{"formula": "Mn3Pt", "sg": "P63/mmc", "xc": "HISS", "DOS near E_F (about ±0.2 eV) [states/eV per atom]": 0.442}
{"formula": "beta-OPb", "case": "ε = +1.6% along [001], all other strain components zero", "xc": "HSE06+BSE", "589 nm refractive index with excitonic contributions included": 2.815, "measured": "unstrained OPb (massicot, Pbcm): refractive index 2.61 (at 589 nm)"}
{"formula": "AsBa2BiCa2S", "sg": "#107", "case": "in the Ba2Ca2SbBiS lattice", "xc": "DFT-r2SCAN", "electron band mass [m₀]": 0.27}
{"formula": "N", "sg": "P-1", "xc": "PBEsol+D3", "remark": "doubtful", "direction-averaged hole mass m_h (harmonic mean) [m₀]": 5.291}
{"formula": "rock-salt GaTe", "sg": "#225", "case": "P = 6 GPa", "xc": "HISS", "calculated band gap [eV]": 0.0, "measured": "GaTe (monoclinic, C2/m) at ambient pressure: band gap 1.7 eV"}
{"formula": "Au2Se2Sr", "sg": "#15", "xc": "DFT (LDA)", "calculated E_g^dir [eV]": 0.573}
{"formula": "Ta4MoSi3", "sg": "I4/mcm", "xc": "SevenNet-l3i5 (machine-learned potential)", "C44 [GPa]": 46.39, "polycrystalline Poisson's ratio ν (Hill average)": 0.335, "longitudinal wave speed c_L in a polycrystal [km s⁻¹]": 5.000, "S-wave velocity of the polycrystalline material [km s⁻¹]": 2.489, "Debye temperature Θ_D from the average sound velocity [K]": 331.5}
{"formula": "ordered Cs0.5Rb0.5O", "sg": "#15", "case": "in the CsKO2 lattice", "xc": "DFT-r2SCAN", "direction-averaged hole mass m_h (harmonic mean) [m₀]": 3.811}